{"formula": "TaIrCoAl", "sg": "P4mm", "xc": "optB88-vdW", "DOS within ~0.4 eV of EF [states/eV per atom]": 0.637}
{"formula": "Mg2LaPd2", "sg": "I4/mmm", "xc": "PBEsol", "DOS within ~0.4 eV of EF [states/eV per atom]": 0.513}
{"formula": "HfRhPtAl", "sg": "I-4m2", "case": "Ga substituting for Al, 1 in 8", "xc": "r²SCAN", "DOS within ~0.4 eV of EF [states/eV per atom]": 0.288}
{"formula": "Au₁₃Cu₃", "sg": "Amm2, no. 38", "case": "substitutional Hg impurity at the Au site (site 4 of 7), 1 in 26", "xc": "HSE06", "DOS within ~0.4 eV of EF [states/eV per atom]": 0.227}
{"formula": "Ag₃AlCu₂", "sg": "P3m1, no. 156", "case": "neutral antisite Al on the Cu sublattice (site 2 of 2), 24-atom cell", "xc": "GAM", "DOS within ~0.4 eV of EF [states/eV per atom]": 0.293}
{"formula": "Au₂In₂SbSn", "sg": "P4̄m2, no. 115", "xc": "r²SCAN", "DOS within ~0.4 eV of EF [states/eV per atom]": 0.381}
{"formula": "Pt₃RuSi₄Zr₂", "sg": "P4̄m2, no. 115", "case": "substitutional Sc impurity at the Zr site, 1 in 8", "xc": "HSE06", "DOS within ~0.4 eV of EF [states/eV per atom]": 0.283}
{"formula": "IrYZn", "sg": "P31m, no. 157", "xc": "HSE06", "DOS within ~0.4 eV of EF [states/eV per atom]": 0.385}
{"formula": "Ba₄Ir₂O₉", "sg": "P3̄m1, no. 164", "case": "substitutional Br impurity at the O site (5-fold site), 1 in 18", "xc": "r²SCAN", "DOS within ~0.4 eV of EF [states/eV per atom]": 0.288, "spin polarisation of the electronic states near the Fermi level [%]": -75.54, "net magnetic moment of the simulation cell (spin only) [Bohr magnetons]": 7, "highest spin moment of any atom [Bohr magnetons]": 0.922}
{"formula": "ordered YCu₂Ga₀.₅Al₁.₅", "sg": "C222, no. 21", "case": "substitutional Zn impurity at the Al site (4-fold site), 1 in 9", "xc": "PBEsol", "DOS within ~0.4 eV of EF [states/eV per atom]": 0.506}
{"formula": "Ge₂Rh₃", "sg": "P3̄m1, no. 164", "case": "substitutional Al impurity at the Ge site, 1 in 12", "xc": "N12", "remark": "doubtful", "DOS within ~0.4 eV of EF [states/eV per atom]": 0.346}
{"formula": "Ge₂Pt₇Zr", "sg": "Fmmm, no. 69", "xc": "r2SCAN+rVV10", "DOS within ~0.4 eV of EF [states/eV per atom]": 0.260}